Calculated properties

Task: estimate the r²SCAN+D3(BJ) result for C10H4F3NO2S (space group P21/c) (at 8 GPa).
Answer: d_max from F to its first coordination shell 1.349 angstrom and volumetric change -22.16 %

Q: What does r²SCAN+D3(BJ) give for PNO2F6 (space group C2/m) (-1% biaxial strain in the (001) plane)?
A: The d_max from F to its first coordination shell is 1.621 angstrom and the (001) out-of-plane strain is 0.755 %.